First-principles data

With r²SCAN+rVV10 on rescaled r²SCAN geometries, we obtain for interstitial sulfur (Sᵢ) diffusion in iridium monosilicide (No. 62) (on the way S takes a site of Si and pushes that atom out) (remark: not checked against measurements) a classical energy barrier to three-dimensional migration (no ZPE) of 1.88 eV and an Em for 3D diffusion (incl. r2SCAN ZPE) of 1.84 eV. With r²SCAN molecular dynamics, we obtain for the recoil ejection of Si from the surface of α-cristobalite SiO₂(101) slab bearing 4.9 chlorine atoms per square nanometer (kick along the outward normal to the Si atom, which has 4 Si-O bonds to the surface and lies 3.37 Å below the highest atom, 1.63 nm² cell at 0 K, one trajectory after a recoil of 28.59 eV, the departing fragment being the kicked atoms with any ligands that hung on them, less any that have broken away) a force opposing the fragment's departure at 3.95 fs of 13.54 eV/Å, a force opposing the fragment's departure at 8.39 fs of 5.23 eV/Å, a force opposing the fragment's departure at 13.17 fs of 6.56 eV/Å, a force opposing the fragment's departure at 17.52 fs of 8.04 eV/Å, a force opposing the fragment's departure at 23.6 fs of 6.95 eV/Å and a force opposing the fragment's departure at 31.13 fs of 4.21 eV/Å. With LAK on r²SCAN geometries, we obtain for CdSe:Al (wurtzite, P6₃mc) with Al replacing 1.39% of the Cd atoms (2.4×10²⁰ cm⁻³) (periodic array of neutral dopants, at the undoped r2SCAN+rVV10 lattice, no spin-orbit coupling) (remark: not checked against measurements) a ΔE_VBM (doped minus undoped, host cores aligned) of -0.026 eV, a spectral weight retained by the valence band edge of 97 %, a projection of the VBM state onto Al of 0.0 %, a ΔEC on doping (host-core aligned) of -0.033 eV, a conduction-band-edge spectral weight after doping of 99 % and an Al-projected weight of the conduction-band edge of 0.7 %. Calculations on the recoil ejection of SiCl from the surface of initially bare Si(100), with buckled dimers (p(2×2)), then modified (added HCl: 1.7 per nm²) (kick along the outward normal to the group SiCl as a whole, which has 3 Si-Si bonds to the surface and whose Si lies 1.94 Å below the highest atom, 1.18 nm² cell at 0 K, one trajectory after a recoil of 9.443 eV) with r²SCAN molecular dynamics yield a restoring force on SiCl at 9.75 fs of 3.42 eV/Å, a restoring force on SiCl at 20.26 fs of 4.65 eV/Å, a restoring force on SiCl at 33.87 fs of 3.48 eV/Å, a restoring force on SiCl at 49.2 fs of 2.02 eV/Å, a restoring force on SiCl at 66.8 fs of 1.88 eV/Å and a restoring force on SiCl at 91 fs of 1.36 eV/Å. Calculations on Zn on Al's site next to interstitial Cu in α-Al2O3 (R-3c) (charge +1, spin 1/2, about C1 symmetry, nucleus: O with 3 Al at 1.86 to 2.07 Å, 1 Cu at 1.95 Å and 1 Zn at 2.13 Å, 1.95 Å from the atom with the most spin) with PBEsol on HSE06 geometries yield an isotropic part of the ¹⁷O hyperfine tensor of -32.0 MHz, an axial component of the ¹⁷O hyperfine tensor, (A∥ − A_iso)/2 of -19.2 MHz and a N↑ − N↓ in the atom's Voronoi cell of 0.110 electrons. With DFT (r2SCAN), we obtain for an In atom (bonded to 5 O; 3.48 Å from the defect) at an O vacancy holding one H (charge +1; as H on metal; the missing O was bonded to 1 In and 2 Ga; nearest metals Ga at 2.1 Å, In at 2.5 Å, Ga at 2.6 Å, Ga at 3.2 Å and Ga at 3.4 Å) in non-crystalline In–Ga–Zn oxide with [In]:[Ga]:[Zn] = 1:4:1 (remark: such values missed their lab check, which had only other elements; a learned potential made the glass) a ¹¹⁵In nuclear quadrupole coupling constant (C_Q) of -158 MHz and an electric-field-gradient (EFG) asymmetry η of 0.80. Calculations on a substitutional chlorine impurity (Cl_O) in amorphous In-Ga-Zn-O of composition In:Ga:Zn = 2:2:1 with DD-PBE0 (remark: a learned potential made the glass; not checked against measurements; a lower hop is often missed; one hop doesn't show how mobile it is; the sites that gave a value needn't be typical) yield a σ_site of the lowest single-jump barrier for Cl migration, charge +1 of 0.50 eV. Calculations on an O atom (bonded to 3 Zr at 2.07 to 2.15 Å; 2.0 Å from the defect's centre; 3.9 Å into the amorphous ZrO2 from the interface) at an O vacancy (charge +2; 5.7 Å into the amorphous ZrO2 from the interface) in a stack of a-ZrO₂/a-Al₂O₃ stack with HSE06 ΔSCF (remark: atoms' shifts narrowly missed their lab check; one small model of the interface; includes a wider rearrangement of the stack) yield an O 1s chemical shift relative to the same atom in the absence of the defect of 1.25 eV. With RPBE, we obtain for phosphorus at the coincidence-lattice interface between the (0001) face of Ru and the (001) face of TiN (one solute atom per 1.01 nm², matched at 16:11 surface cells, rotated by 4.3°, TiN strained by 3.1% and -0.2%) (remark: the same calculation in r2SCAN missed its lab check; an idealized interface, with no sites tried inside the TiN) a Rice-Wang embrittlement energy per solute atom, signed negative for embrittlers and positive for cohesion enhancers, solute ending up on the TiN fracture surface of 1.53 eV. With LAK on r²SCAN geometries, we obtain for Ge-doped cubic BN (F-43m) with 6.25% of the B sites substituted (5.3×10²¹ cm⁻³) (periodic array of neutral dopants, at the undoped r2SCAN lattice, no spin-orbit coupling) (remark: the same calculation in HSE06 missed its lab check) a calculated change in Eg with doping (host-like valence edge to host-like conduction edge) of -0.363 eV. With PBEsol on HSE06 geometries, we obtain for the copper-barium pair (Cuᵢ–Ba_Hf) in baddeleyite-type hafnium(IV) oxide (charge +1, spin 1, about C1 symmetry, nucleus: Cu with 4 O at 1.90 to 1.93 Å and 2 Hf at 2.55 to 2.56 Å, part of the defect and with the most spin) (remark: transition-metal guests' couplings missed their lab check; the orbital term is left out, and may be large) a ⁶³Cu anisotropic hyperfine constant b (A∥ = a + 2b) of -100 MHz. With PBEsol on HSE06 geometries, we obtain for an O vacancy (charge +2; 2.5 Å into the amorphous SiO2 from the interface at the Ga face (0001) of GaN; nearest its centre are Si at 2.1 Å, O at 2.3 Å and O at 2.4 Å) in a stack of SiO₂ on polar-face GaN (remark: atoms' shifts narrowly missed their lab check; one small model of the interface; a bond of the stack has broken; this charge may be bound only by the small cell) an initial-state contribution to the defect-induced Ga 2p binding-energy shift ΔEB of an individual atom 3.8 Å from the defect center (algebraically lower of 2 distinct shifts at that distance) of 0.62 eV, a defect-induced initial-state Ga 2p binding-energy shift for one atom 3.8 Å from the defect center (higher-valued of 2 site types at that distance) of 0.73 eV, a defect-induced initial-state ΔEB(O 1s) for one atom at a distance of 3.8 Å from the defect center of 0.89 eV, a defect-induced initial-state ΔEB(Ga 2p) for one atom at a distance of 3.9 Å from the defect center of 0.83 eV and a defect-induced initial-state ΔEB(Si 2p) for one atom at a distance of 4.0 Å from the defect center of 0.70 eV.